the gas-phase dissociative electron attachment e⁻ + SnMeF2 → SnMeF + F⁻ was studied in ωB97M-V//ωB97X-D3(BJ) (remark: not checked against measurements), where its thermochemical threshold energy at 0 K equals 0.22 eV.